YScAl (I4/mmm), interstitial N by r²SCAN => binding energy of one added N atom 4.31 eV, volume that one added N atom takes up 0.4 Å³, change of the cell's net moment with one N atom added 0.00 μB
La2Ga3 (Cmcm), interstitial N by r²SCAN (remark: in a cell of 20 atoms) => binding energy of one added N atom 1.75 eV, volume that one added N atom takes up 6.4 Å³
Lu2ScSi2 (P4/mbm, tetragonal), interstitial N atom by r²SCAN => binding energy of one added N atom 3.58 eV, volume that one added N atom takes up 0.6 Å³, change of the cell's net moment with one N atom added -0.43 μB
Sc9Ti11Si12 (P-62m, hexagonal), interstitial N atom by r²SCAN => binding energy of one added N atom 3.77 eV, volume that one added N atom takes up -1.8 Å³, change of the cell's net moment with one N atom added 0.05 μB
CaAl3 (P63/mmc), interstitial N by r²SCAN => binding energy of one added N atom 1.65 eV, volume that one added N atom takes up 1.8 Å³, change of the cell's net moment with one N atom added 0.00 μB
Pr5Si4 (P6/mmm, hexagonal), interstitial N atom by r²SCAN (remark: 4f moments left out) => binding energy of one added N atom 2.52 eV, volume that one added N atom takes up 1.7 Å³, change of the cell's net moment with one N atom added -2.07 μB
Th3Co (Pnma, orthorhombic), interstitial N atom by r²SCAN (remark: in a cell of 16 atoms) => binding energy of one added N atom 3.11 eV, volume that one added N atom takes up 5.7 Å³
Ti3Cr2Si3 (P6_3/mcm, hexagonal), interstitial N atom by r²SCAN => binding energy of one added N atom 4.31 eV, volume that one added N atom takes up 0.5 Å³, change of the cell's net moment with one N atom added 0.00 μB
SrAl3 (P6_3/mmc, hexagonal), interstitial N atom by r²SCAN (remark: sensitive to the k-mesh) => binding energy of one added N atom 1.57 eV